Calculated properties

Task: estimate the DFT (r2SCAN) result for Hf3RuGa2 (P4/mmm).
Answer: out-of-plane (c-axis) ρλ product 17.24 10⁻¹⁶ Ω m²

Q: What does optB86b-vdW give for Cr2AlB (P63/mmc) (+0.8% uniaxial strain along [11-20])?
A: The mean density of states in a window of roughly ±0.2 eV centred on EF is 0.878 states/eV per atom.

Task: estimate the LAK result for K2TeCl4I2 (I4/m) (remark: doubtful: it includes the strain energy of another functional's geometry).
Answer: heat of formation -1.34 eV per atom

Task: estimate the PET-OMAD-S (machine-learned potential) result for ordered Hg0.25Zn0.75S (P3m1).
Answer: cell volume per atom 20.6 Å³ per atom

Q: What does HSE06+D3(BJ) give for NbTe2Br2 (P-1) (+3% biaxial strain in the (001) plane)?
A: The theoretical min. direct gap is 1.168 eV.

Task: estimate the DFT (r2SCAN) result for ordered AgSn0.5Ge0.5Br3 (R3) (-1.5% uniaxial strain along [0001]) (remark: without LO-TO splitting).
Answer: highest optical phonon frequency at Γ 203 cm^-1

Task: estimate the WC result for Ti4AuIn3 (P4/mmm).
Answer: cell volume per atom 18.1 Å³ per atom

Task: estimate the hybrid DFT (HSE06) result for ordered AlP0.5As0.25Sb0.25 (I-4).
Answer: maximum zone-centre vibrational frequency of the computational cell 426.3 cm^-1